{"formula": "gaseous GaCl2(hmds)", "case": "name: (bis(trimethylsilyl)amido)dichlorogallium", "xc": "G0W0@ωB97X-D3(BJ)//ωB97X-D3(BJ)", "remark": "not checked against measurements", "binding energy of occupied level 2 (counted from the highest, with levels of like energy grouped) [eV]": 10.7, "binding energy of occupied level 3 (counted from the highest, with levels of like energy grouped) [eV]": 11.1, "binding energy of occupied level 4 (counted from the highest, with levels of like energy grouped) [eV]": 11.6, "binding energy of occupied level 5 (counted from the highest, with levels of like energy grouped) [eV]": 11.8, "binding energy of occupied level 6 (counted from the highest, with levels of like energy grouped) [eV]": 11.8, "binding energy of occupied level 7 (counted from the highest, with levels of like energy grouped) [eV]": 12.1}